Sn2ZrTiO6 (P4/mmm, tetragonal) (lattice fixed to that of Pb2ZrTiO6) was studied in SCAN, where its computed smallest direct gap equals 1.527 eV.